Crystal & System & Method & ²⁵Mg nuclear quadrupole coupling constant [MHz] & Voronoi atomic spin population ρ [electrons] \\
\hline
rock-salt magnesium oxide & platinum replacing magnesium, charge 0, spin 1, about Oh symmetry, nucleus: Mg with 6 O at 2.02 to 2.11 Å, 4.25 Å from the atom with the most spin, mean of 6 alike & DD-PBE0 on HSE06 geometries & -3.37 & 0.008 \\